Computed values

Formula; System; Functional; Remark; EB(Zn 2p3/2) − EB(substrate Zn 2p3/2) [eV]; Initial-state term of ΔEB(Zn 2p3/2) relative to the substrate line [eV]; Final-state contribution to the Zn 2p3/2 core-level shift relative to the substrate peak [eV]
pristine am-InGaZnO4 surface; "surface Zn atom (bonded to 3 O, and to O of the adsorbate; 1.6 Å below the adsorbate-free surface's top heavy atom) beside intact adsorbed MeOH, coverage = 0.86/nm2"; r²SCAN ΔSCF on r²SCAN+rVV10 geometries; "its lab check passed, but had no case like this; one small patch, and a learned potential made the glass"; 0.33; 0.09; 0.24